Q: What does DFT-HSE06 give for defect complex of an oxygen vacancy and an added chlorine atom near the a-HfO$_{2}$/a-SiO$_{2}$ heterointerface (5.5 Å into the amorphous HfO2 from interface 1) (remark: one site in one model; a lower structure may be missing; includes a wider rearrangement of the stack; not checked against measurements)?
A: The binding energy (positive if bound) relative to a free Cl atom (Fermi level at the VBM of amorphous HfO2) is 1.96 eV.

Q: What does HISS give for a •In≡P2O dangling bond with an added Cl, near the HfO$_{2}$/InP(001) interface with In termination (1.0 Å into the InP from interface 2, the lower cation-terminated (001) face of InP against HfO2) (remark: one site in one model; the site was built around H, so may be tight; a lower structure may be missing; the passivant also bonds to other atoms; not checked against measurements)?
A: The binding energy (positive if bound) relative to a free Cl atom (Fermi level at the VBM of InP) is 2.75 eV, the binding energy (positive if bound) relative to a free Cl atom (Fermi level at mid-gap of InP) is 2.31 eV and the binding energy (positive if bound) relative to a free Cl atom (Fermi level at the CBM of InP) is 3.16 eV.

Task: estimate the DFT-r2SCAN result for defect complex of an oxygen vacancy and an added chlorine atom near the a-ZrO$_{2}$/a-Al$_{2}$O$_{3}$ heterointerface (0.1 Å into the amorphous Al2O3 from interface 1) (remark: one site in one model; includes a wider rearrangement of the stack; a lower structure may be missing; not checked against measurements).
Answer: binding energy (positive if bound) relative to a free Cl atom (Fermi level at the VBM of amorphous ZrO2) 0.50 eV and binding energy (positive if bound) relative to a free Cl atom (Fermi level at mid-gap of amorphous ZrO2) 2.49 eV

Task: estimate the DFT-HSE06 result for a •N≡Ga3 dangling bond with an added Cl, near the interface of Si$_{3}$N$_{4}$ on polar-face Al$_{0.25}$Ga$_{0.75}$N (1.0 Å into the Al0.25Ga0.75N from interface 2, the N face, (000-1), of Al0.25Ga0.75N against Si3N4) (remark: one site in one model; the site was built around H, so may be tight; a lower structure may be missing; the passivant doesn't stay bonded at the defect; the defect moves or rebonds away from this site; not checked against measurements).
Answer: binding energy (positive if bound) relative to a free Cl atom (charge -1 before and after) -0.37 eV and binding energy (positive if bound) relative to a free Cl atom (Fermi level at the CBM of Al0.25Ga0.75N) 1.62 eV

Task: estimate the HSE06+D3(BJ) result for an O vacancy with added Cl near the interface of amorphous HfO$_{2}$ on monolayer WSe$_{2}$ (2.0 Å into the amorphous HfO2 from interface 1) (remark: one site in one model; the defect moves or rebonds away from this site; includes a wider rearrangement of the stack; a lower structure may be missing; not checked against measurements).
Answer: binding energy (positive if bound) relative to a free Cl atom (Fermi level at the VBM of monolayer WSe2) 3.73 eV, binding energy (positive if bound) relative to a free Cl atom (Fermi level at mid-gap of monolayer WSe2) 4.60 eV and binding energy (positive if bound) relative to a free Cl atom (Fermi level at the CBM of monolayer WSe2) 5.47 eV

Q: What does DFT-r2SCAN give for a •As≡Ga2Al dangling bond with an added Cl, near the Al$_{2}$O$_{3}$/GaAs(001) interface with As termination (1.0 Å into the GaAs from interface 2, the lower As-terminated (001) face of GaAs against Al2O3) (remark: one site in one model; the site was built around H, so may be tight; a lower structure may be missing; the passivant also bonds to other atoms; not checked against measurements)?
A: The binding energy (positive if bound) relative to a free Cl atom (Fermi level at the VBM of GaAs) is 1.55 eV, the binding energy (positive if bound) relative to a free Cl atom (Fermi level at mid-gap of GaAs) is 1.97 eV and the binding energy (positive if bound) relative to a free Cl atom (Fermi level at the CBM of GaAs) is 2.27 eV.